Calculated properties

crystal & system & method & remark & result \\
\hline
HfCl$_4$ adsorbed on amorphous SiO$_2$ (F: 4.1 nm⁻²) & 0.69 intact molecules per nm² & ωB97M-V//r2SCAN+rVV10 & not checked against measurements; one small patch, and a learned potential made the glass; the surface is metastable, as it has a lower form & energy of adsorption, negative when adsorption is favorable -0.67 eV \\
HCHO on Ru(10-15) & - & RPBE//rev-vdW-DF2 & the same calculation in rev-vdW-DF2 missed its lab check & E$_{ad}$ (negative = bound) -1.20 eV; reaction energy to form it from the gases CH$_4$, H$_2$O and H$_2$ 1.17 eV \\